First-principles data

Calculations on BaAg₂CuF₆ (barium silver copper fluoride) (P2₁/c) with r2SCAN+U yield a formation energy per atom of -2.2 eV atom⁻¹.

Calculations on FeB-type YNi with DFT (r2SCAN) yield a formation energy per atom of -0.4 eV atom⁻¹.

With DFT (r2SCAN), we obtain for Ti₂RuRh intermetallic (P4/mmm) a formation energy per atom of -0.8 eV atom⁻¹.

With DFT (r2SCAN), we obtain for ThSc₂ intermetallic (R3̄m) a formation energy per atom of 0.0 eV atom⁻¹.

With r2SCAN+rVV10, we obtain for C₆H₁₂Ga₄O₁₈P₆ (P1̄) a formation energy per atom of -1.4 eV atom⁻¹.

With DFT (r2SCAN), we obtain for ordered CaRh₂Sn₀.₅Ge₁.₅ (P4̄m2) a formation energy per atom of -0.8 eV atom⁻¹.

Calculations on V4CP2N (P-3m1) with DFT (r2SCAN) yield a formation energy per atom of -0.9 eV atom⁻¹.

With DFT (r2SCAN), we obtain for Pd14CuIn (Amm2) a formation energy per atom of -0.1 eV atom⁻¹.

With r2SCAN+U, we obtain for Na₂CuScF₇ (sodium copper scandium fluoride) (Pnma) a formation energy per atom of -3.2 eV atom⁻¹.

With DFT (r2SCAN), we obtain for Sc₆Fe₂In intermetallic (Immm) a formation energy per atom of -0.2 eV atom⁻¹.

Calculations on Li₂GeAt₄ (C2/m) with r2SCAN+rVV10 yield a formation energy per atom of -0.7 eV atom⁻¹.

Calculations on La₄IrGe₃ (lanthanum iridium germanide) (Pmm2) with DFT (r2SCAN) yield a formation energy per atom of -0.9 eV atom⁻¹.

With DFT (r2SCAN), we obtain for Mg₂Zr₂CuAgAu₂ (P4̄m2) a formation energy per atom of -0.4 eV atom⁻¹.

Calculations on Hf6FeSi2 (P-62m) with DFT (r2SCAN) yield a formation energy per atom of -0.5 eV atom⁻¹.

With DFT (r2SCAN), we obtain for BiCmS₃ (Pnma) a formation energy per atom of -1.3 eV atom⁻¹.

Calculations on YAgZn₄ intermetallic (P6/mmm) with DFT (r2SCAN) yield a formation energy per atom of -0.3 eV atom⁻¹.